O vacancy with added N near the interface of SiO2 on the polar faces of Al0.25Ga0.75N, 1.0 Å into amorphous SiO2 from interface 1 (metal-polar Al0.25Ga0.75N(0001)/SiO2) by TASK (remark: one site in one model; one charge is only metastable; the same calculation in HSE06 missed its lab check) -> (+3/+2) charge transition level above the VBM of Al0.25Ga0.75N -0.70 eV
H interstitial near the Al2O3/Al0.25Ga0.75N(0001) interface, a-Al2O3/Al0.25Ga0.75N(0001) (Ga face) interface 1, 4.8 Å into the a-Al2O3, 1 O bonded at q = +1, 1 Al bonded at q = -1 by HISS (remark: one site in one model; a metastable level in HSE06; the H stays a proton, with its electrons on the stack's own atoms; the same calculation in HSE06 missed its lab check) -> (0/-1) charge transition level above the VBM of Al0.25Ga0.75N 2.19 eV
an Al vacancy near the interface of pseudomorphic Al0.25Ga0.75N on GaN(0001), 1.0 Å into the Al0.25Ga0.75N from interface 2, the N face, (000-1), of GaN against Al0.25Ga0.75N, at a site bonded to 4 N by DFT-HSE06 (remark: one site in one model; the defect moves or rebonds away from this site; this method missed its lab check) -> (+3/0) charge transition level above the VBM of Al0.25Ga0.75N 1.07 eV, CTL (+3/0) depth below the Al0.25Ga0.75N CBM 2.64 eV
N dangling bond backed by two Si, with the N replaced by Se, near the interface of Si3N4 on polar Al0.25Ga0.75N, 1.8 Å into amorphous Si3N4 from interface 2 (N face, (000-1), of Al0.25Ga0.75N) by DFT-r2SCAN (remark: one site in one model; the glass itself may hold the carrier; the same calculation in HSE06 missed its lab check) -> (+1/0) charge transition level above the VBM of Al0.25Ga0.75N 0.86 eV